Calculated properties

NbSnS3Se (P3m1) by PBE+D3(BJ) → formation energy from the elements -0.62 eV/atom
Ni2NCl (No. 77) by PBE → formation energy from the elements 0.10 eV/atom
Ge2BiGaSe5 (No. 156) by SCAN (remark: doubtful: it includes the strain energy of another functional's geometry) → formation energy from the elements -0.26 eV/atom
HfMoSe4, two-dimensional structure by PBEsol → formation energy from the elements -0.82 eV/atom
AgAs2 (Pnnm) by r2SCAN (remark: doubtful: it includes the strain energy of another functional's geometry) → formation energy from the elements 0.16 eV/atom
HfNb2CrC4 (No. 160) by PET-OMat-S (machine-learned potential) → formation energy from the elements -0.44 eV/atom
HfGeTi2O8 (No. 89) by PBE → formation energy from the elements -2.54 eV/atom
YScBN3 (No. 44) by PET-OMat-S (machine-learned potential) → formation energy from the elements -0.83 eV/atom
Re2SSe3 (P3m1) by PBE+D3(BJ) → formation energy from the elements -0.17 eV/atom
Sr2TiZrO6 (No. 123) by PBE (remark: doubtful: it includes the strain energy of another functional's geometry) → formation energy from the elements -3.31 eV/atom
AgInS2 (silver indium disulfide) (No. 156) by LDA → formation energy from the elements -0.45 eV/atom
NaBiTe2 (No. 43) by LAK (remark: doubtful: it includes the strain energy of another functional's geometry) → formation energy from the elements -0.53 eV/atom
Li2Ta2P3Cl3 (No. 38) by r2SCAN (remark: doubtful: it includes the strain energy of another functional's geometry) → formation energy from the elements -0.70 eV/atom
vacancy-ordered double perovskite caesium hafnium chloride by r2SCAN → formation energy from the elements -2.34 eV/atom
IrMnCoSi (F-43m) by PBE → formation energy from the elements -0.47 eV/atom
SnGeCO (No. 156) by PBE (remark: doubtful: it includes the strain energy of another functional's geometry) → formation energy from the elements 0.18 eV/atom
NbRu (No. 166) by SevenNet-0 (machine-learned potential) → formation energy from the elements -0.05 eV/atom
Hf4Si3Ge (P2/m) by rev-vdW-DF2 (remark: doubtful) → formation energy from the elements -0.47 eV/atom
Au3Ag3In2 (Pmm2) by PBE (remark: doubtful: it includes the strain energy of another functional's geometry) → formation energy from the elements 0.00 eV/atom
ReSSe (No. 187) by r2SCAN (remark: doubtful: it includes the strain energy of another functional's geometry) → formation energy from the elements -0.18 eV/atom
TlAlSSe (P4/mmm) by PET-OMat-S (machine-learned potential) → formation energy from the elements -0.24 eV/atom
BeAl (No. 221) by revPBE → formation energy from the elements 0.28 eV/atom
W3Nb3Al2C4 (No. 156) by PBE (remark: doubtful: it includes the strain energy of another functional's geometry) → formation energy from the elements -0.26 eV/atom
rock-salt scandium(III) nitride by vdW-DF (remark: doubtful: it includes the strain energy of another functional's geometry) → formation energy from the elements -2.20 eV/atom [measured: formation enthalpy = -75 kcal/mol (298 K)]